DFT results

We ran r2SCAN+rVV10 on KMnPuS<sub>3</sub> (Cmcm) and found that its field gradient Vzz (K) is 0.23 ×10²¹ V/m², its field gradient's asymmetry (K) is 0.56, its quadrupole coupling size (K) is 0.330 MHz, its highest NQR line (K) is 0.173 MHz, its field gradient Vzz (Mn) is -3.55 ×10²¹ V/m² and its field gradient's asymmetry (Mn) is 0.51.
When MgVFe4 (F-43m) is calculated with r²SCAN, the mean Bader basin volume (Mg) is 5.5 Å³, the mean Bader basin volume (V) is 13.4 Å³ and the mean Bader basin volume (Fe) is 15.4 Å³.
When BaSiF<sub>6</sub> (barium hexafluorosilicate) (R-3m) is calculated with r²SCAN, the mean Bader charge (Ba) is 1.81 e, the mean Bader charge (Si) is 3.41 e and the mean Bader charge (F) is -0.87 e.
We ran r²SCAN on the 193Ir Mössbauer spectrum of BaIr (P63/mmc) and found that its isomer shift against Ir metal (Ir) is 2.75 mm/s.
We ran r²SCAN on A15 Cr<sub>3</sub>Ge (remark: With all its spins parallel, the crystal lies 74 meV per spin above this order in r2SCAN, which is far less than in the model. So its spins don't follow the model, and none of these values can be relied on) and found that its mean spins with what they induce (Cr) is 2.07 μB.
We ran r2SCAN+rVV10 on CaZn3Sb3 (P63/m) and found that its resistivity times mean free path along worst axis is 51.0 ×10⁻¹⁶ Ω m².
When NbFeNi<sub>2</sub> (P4/mmm) is calculated with r²SCAN, the nearest neighbours (Nb–Fe) is 2.58 Å and the nearest neighbours (Ni–Ni) is 2.58 Å.
We ran r²SCAN on ordered SrPd<sub>2</sub>Sb<sub>0.5</sub>As<sub>1.5</sub> (P-4m2) and found that its states at Fermi level with spin-orbit coupling is 0.46 per eV per atom.
When SrCuIn<sub>2</sub> (Cmcm) is calculated with r²SCAN, the reflectance (450 nm) is 56 %, the reflectance (550 nm) is 55 %, the reflectance (633 nm) is 54 % and the reflectance (650 nm) is 53 %.
We ran r²SCAN on CaIrZnGe (R3m) and found that its reflectance (450 nm) is 49 %, its reflectance (550 nm) is 51 %, its reflectance (633 nm) is 58 % and its reflectance (650 nm) is 58 %.
We ran r²SCAN on MgAl<sub>2</sub>O<sub>4</sub> (magnesium aluminate) (Pnma) and found that its electron density of states mass is 0.39 m_e, its effective density of conduction states at 300 K is 6.2e+18 per cm³, its distance to the next conduction band is 1.62 eV, its hole mass is 1.6 m_e, its hole density of states mass is 2.1 m_e and its effective density of valence states at 300 K is 7.7e+19 per cm³.
When Sc<sub>3</sub>Cu<sub>4</sub>Sn<sub>2</sub> (P-62m) is calculated with r²SCAN, the resistivity times mean free path along worst axis is 17.1 ×10⁻¹⁶ Ω m².
When EuCuAs (P63/mmc) is calculated with r²SCAN, the states at the Fermi level is 0.32 per eV per atom.
We ran r²SCAN on LaNiCuGa<sub>5</sub> (Imm2) and found that its elastic constant (C44) is 34.3 GPa, its elastic constant (C55) is 38.9 GPa and its elastic constant (C66) is 66.0 GPa.
We ran HSE on Pb<sub>4</sub>Fe<sub>3</sub>O<sub>8</sub>Cl (P4/mmm) and found that its theoretical band gap is 2.92 eV.
We ran r²SCAN on La<sub>2</sub>In<sub>3</sub>Ge<sub>2</sub> (C2/m) and found that its formation energy is -0.65 eV per atom.